DFT results

| compound | case | theory | ⁶⁹Ga nuclear quadrupole coupling eQV_zz/h [MHz] | asymmetry of the EFG tensor | ∫(ρ↑ − ρ↓) dV over the atom's Voronoi cell [electrons] | PAW-sphere s spin population of the atom [electrons] | p-orbital spin population in the atom's PAW sphere [electrons] | d-orbital spin population in the atom's PAW sphere [electrons] |
|---|---|---|---|---|---|---|---|---|
| monoclinic gallium sesquioxide | Nb-for-Ga substitution, charge +1, spin 1/2, on the Ga site with 6 O at a mean 2.00 Å, about Cs symmetry, nucleus: Ga with 4 O at 1.82 to 1.85 Å, 3.35 Å from the atom with the most spin, mean of 2 alike | HSE | 16.4 | 0.23 | 0.005 | 0.003 | 0.003 | 0.001 |